First-principles data

We ran hybrid DFT (HSE06) on 2H-indium(III) arsenide(10$\bar{1}$0) (d$_{slab}$ = 15.1 Å) and found that its ionization potential (IP) is 5.22 eV. Experiment gives InAs (F-43m) an ionisation energy of 5.31 eV (photothreshold). When N-site C (CN) (next to 4 In and 2 Sc) in ordered Sc$_{0.25}$In$_{0.75}$N in Pm$\bar{3}$m (x_C = 6.25%) is calculated with DFT-PBEsol, the cell parameter a is 4.612 Å, the mean distance between the dopant and its 6 nearest neighbours is 2.298 Å and the change in cell volume per atom is 0.540 %. We ran DFT (LDA) on Ru4GeSi in Pmn21 and found that its density of states within about 0.4 eV of the Fermi energy is 0.822 states/eV per atom. We ran DFT (r2SCAN) on the (11-20) surface of PtSeTe in P3m1 (9.8 Å film) (remark: doubtful: it includes the strain energy of another functional's geometry) and found that its surface energy σ is 0.91 J m⁻².